Simulation summary

r2SCAN gives an In atom (with a share of the trapped electrons; neighbours O at 2.11, 2.16 and 2.34 Å; nearest metal Ga at 2.62 Å; 1.58 Å from the defect) at an O vacancy (charge 0; the missing O was bonded to 1 In, 1 Ga and 1 Zn; nearest metals In at 1.6 Å, Ga at 1.6 Å, Zn at 2.7 Å, Zn at 3.1 Å and Ga at 3.4 Å) in amorphous InGaZnO4 (a-InGaZnO4) (remark: a learned potential made the glass) an increase in s-electron count within the atomic sphere relative to the same atom without the defect of 0.22.
r2SCAN gives an In atom (with a share of the trapped electrons; neighbours O at 2.19, 2.31, 2.38 and 2.46 Å; nearest metal Zn at 3.14 Å; 3.68 Å from the defect) at interstitial H (charge -1; as a hydroxyl; nearest metals In at 2.5 Å, Zn at 2.7 Å, In at 2.8 Å, In at 2.8 Å and In at 3.1 Å) in amorphous indium gallium zinc oxide with an atomic ratio of In:Ga:Zn = 2:1:3 (remark: a learned potential made the glass; it may ionize in a larger cell; metals trap two of the electrons, and in HSE06 such forms are almost never as stable as charge +1; includes a lasting rearrangement of the glass) an increase in s-electron count within the atomic sphere relative to the same atom without the defect of 0.26.